| compound | space group | system | functional | remark | ionization energy [eV] |
|---|---|---|---|---|---|
| Pb2SeTe(1 0 0) surface | Pmn2_1 | d_slab = 9.1 Å | TM | - | 4.6 |
| BaO6Br2(0 1 0) surface | C2/c | d_slab = 8.1 Å | optPBE-vdW | - | 7.3 |
| AgNa2Cl3(1 1 0) surface | I4/mmm | d_slab = 11.1 Å | TASK | - | 5.4 |
| Au2SrSiSe4(0 1 0) surface | I222 | d_slab = 19.3 Å | HSE06 | - | 5.8 |
| ZnCu2Br4(1 0 1) surface | I-42m | d_slab = 14.9 Å | HSEsol | - | 6.6 |
| Zr3Hf2S7Se3 | - | vanadium substitutional on hafnium (next to 2 S and 4 Se) in a sheet, 1 out of 4 | HSE06 | - | 6.6 |
| Ge4SSe3 | - | two-dimensional crystal | PBEsol | - | 4.4 |
| VTe2H | R3m | two-dimensional crystal, layer number N = 1 | HISS | - | 5.4 |
| CdPb2Te3(0 0 1) surface | Immm | d_slab = 19.9 Å | HSE06 | - | 4.7 |
| RuMgO4(0 0 1) surface | P2_1/c | d_slab = 5.0 Å | HSE06 | doubtful: this k-mesh is coarse for a metal | 6.5 |
| CdAs2 | P41212 | (001) surface, 5.1 Å film | HSE06 | - | 5.0 |
| CuKO2(1 0 0) surface | Cmcm | d_slab = 4.5 Å | r2SCAN | - | 3.4 |
| BaMgAsF | - | (100) film, about 11 Å thick (on the ordered crystal's own axes), with Sb for the outermost As | r2SCAN | - | 3.6 |
| Hg2As3Br(1 0 0) surface | C2/c | d_slab = 8.0 Å | TASK | - | 5.3 |
| YSiTe3 | P-31m | two-dimensional crystal, layer count 2 | r²SCAN+D3(BJ) | - | 5.9 |
| TaLaO4(0 0 1) surface | I4_1/a | d_slab = 11.5 Å | vdW-DF2 | - | 7.3 |
| Ba2TlPCl2 | P-6m2 | (11-20) surface, 4.4 Å film | PBEsol | - | 2.9 |
| Mn2SrF6(0 1 0) surface | C2/m | d_slab = 4.1 Å | PBEsol | not the ground state | 4.8 |
| Ga3AlIn4S6Se2 | - | two-dimensional crystal | LDA | - | 6.3 |
| EuI2(0 0 1) surface | P2_1/c | d_slab = 7.7 Å | HISS | - | 6.1 |
| Sr3SSe2(0 1 0) surface | Immm | d_slab = 12.3 Å | WC | - | 4.2 |
| Be2CaP2(11-20) surface | P-3m1 | d_slab = 9.3 Å | LDA | - | 4.2 |
| TeO3 | R-3c | (10-10) surface, 5.7 Å film | HSE06 | - | 9.8 |
| Ga2Si2O7(0 1 0) surface | P2_1/c | d_slab = 14.1 Å | HSE06 | - | 8.9 |